Calculated properties

r²SCAN+SOC run on ScY2N3 (Immm), (010) slab, 4.8 Å thick film finished: electron affinity = 2.1 eV
r2SCAN run on Al3Rh2Ir (P4/mmm), (101) slab, 11.3 Å thick film finished: surface energy = 2.6 J/m²
PET-OMAD-S (machine-learned potential) run on Zn2ScBa (P4/mmm) finished: lowest optical phonon at the zone centre (negative if imaginary) = 69.45 cm⁻¹
LDA run on ZrYSb (I4/mmm), neutral zirconium vacancy defect, 30-atom supercell finished: density of states within about 0.4 eV of the Fermi level = 0.970 states/eV per atom
r2SCAN run on Pb2Cs2IBr5 (Cm) finished: elastic Debye temperature = 115.3 K
SG4 run on Ru5MoTaW (Cm) finished: density of states within about 0.4 eV of the Fermi level = 0.892 states/eV per atom, energy of mixing from WMo2Ru5 and WTa2Ru5 in the Fmm2 structure = -0.845 meV/atom
HSE06 run on orthorhombic-I hafnium oxide (Pbca), (010) slab, 10.0 Å thick film finished: calculated band gap = 5.4 eV [observed: bulk HfO2 (amorphous): band gap = 5.7 eV (electron energy loss spectroscopy)]
HSE06 run on Ga5Rh2 (C2/c), (001) slab, 10.7 Å thick film finished: work function = 4.1 eV
PBEsol run on BaSi2 (P4332), neutral Si vacancy, 48-atom cell, Ba-rich finished: formation energy = 0.4 eV
LDA run on CoCrV4 (P4/mmm), (110) slab, 8.2 Å thick film finished: calculated band gap = 0.0 eV
HSE06 run on Bi4S3Se3 (Pmc2_1), (010) slab, 11.5 Å thick film finished: calculated smallest direct gap = 2.150 eV
PBEsol run on Al8Rh2Fe (Immm), (001) slab, 5.3 Å thick film (remark: not the ground state) finished: surface energy = 1.8 J/m²
PBEsol run on W3Fe (Fm-3m), (110) slab, 8.7 Å thick film finished: density of states within about 0.2 eV of the Fermi level = 1.023 states/eV per atom, spin polarisation near the Fermi level = 0.42 %, largest spin moment on one atom = 2.095 μB
r²SCAN+SOC run on ZrTiTe4 (P2/m), Sn substituting for Ti, 1 in 4 finished: density of states within about 0.4 eV of the Fermi level = 0.347 states/eV per atom
PBEsol run on PtSr2NSb (P4/mmm), neutral antimony vacancy defect, supercell size: 30 atoms, reference: pure elements finished: formation energy = 1.3 eV
LDA run on theta-tantalum nitride finished: density of states within about 0.4 eV of the Fermi level = 0.076 states/eV per atom